First-principles data

We ran r²SCAN on BaMg4Au (Pmma) and found that its Ba 5p orbital occupancy per atom is 6.0, its centroid of the occupied Ba 5p PDOS (E<sub>F</sub> = 0) is -14.01 eV, its Au 5d orbital occupancy per atom is 9.8 and its centroid of the occupied Au 5d PDOS (E<sub>F</sub> = 0) is -5.15 eV.
When Al<sub>2</sub>CrCu<sub>4</sub>Ti (P4/mmm, #123) is calculated with r²SCAN, the Al 3p orbital occupancy per atom is 2.9 and the centroid of the occupied Al 3p PDOS (E<sub>F</sub> = 0) is -3.49 eV.